Calculated properties

LDA (VWN) gives cubic Tl2LiYI6 [Fm-3m] (remark: doubtful) an effective mass of electrons of 0.41 m0.
DFT (r2SCAN) gives MgNiCuZn [F-43m] a DOS within ~0.2 eV of E_F of 0.401 states/eV per atom and a Fermi-surface average of v_F of 8.122 10⁵ m/s.
DSH gives tetragonal SrAl2S4 [I422] (+1.6% biaxial strain in the (110) plane) a computed bandgap of 5.79 eV.
DFT (r2SCAN) predicts that monoclinic Y2CoRh2Ge [C2/m] has a DOS within ~0.4 eV of E_F of 0.692 states/eV per atom, a Γ-point frequency of the computational cell's topmost phonon branch of 282.2 cm^-1 and an energy relative to the composition-weighted average of Y2Rh3Ge and Y2Co3Ge in their R-3m forms of -2.282 meV atom⁻¹.
DFT (PBEsol) predicts that monoclinic Y2Zr2O7 [C2/m] has an E_form of -3.49 eV per atom. As measured, Y2Zr2O7 (Fm-3m) has a formation enthalpy of -985.18 kcal/mol (298 K).
DFT-LDA predicts that orthorhombic SiS [Cmc2_1] (remark: without LO-TO splitting) has a highest phonon wavenumber at q = 0 (without LO–TO splitting) of 589 cm^-1.
DFT (PBEsol) gives LaCoH6 [R-3m] (-1.5% biaxial strain in the (0001) plane) a computed minimum direct band gap of 1.715 eV.
HISS predicts that trigonal TaWN2 [P31m] has a volume of 10.9 Å3/atom.
DFT (PBEsol) gives hexagonal CsAcSe2 [P6_3/mmc] (+1.6% biaxial strain in the (11-20) plane) a volume of 38.0 Å3/atom.
DFT (r2SCAN) predicts that monoclinic Cs2ThPbS4 [P2/m] has an effective mass of electrons of 0.70 m0.
DFT (PBEsol) predicts that tetragonal CaZn2GaAl [I-4m2] has a volume of 18.4 Å3/atom.
DFT (r2SCAN) gives orthorhombic Cs2Sn2Cl5I [Amm2] an E_form of -1.57 eV per atom.
hybrid DFT (HSE06) predicts that cubic PbTiF6 [Fm-3m] (+1.5% uniaxial strain along [001]) has a computed bandgap of 5.50 eV.
hybrid DFT (HSE06) gives tetragonal SrMgPd2Ga [I-4m2] a DOS within ~0.2 eV of E_F of 0.385 states/eV per atom.
hybrid DFT (HSE06) predicts that monoclinic Cs5RbCl2Br4 [C2/m] has a mean Cs–neighbor distance (6 nearest neighbors) of 3.614 Å and a mean Rb–neighbor distance (6 nearest neighbors) of 3.522 Å.
DFT (r2SCAN) predicts that orthorhombic Ta4CuAg2 [Cmmm] has a volume of 16.7 Å3/atom.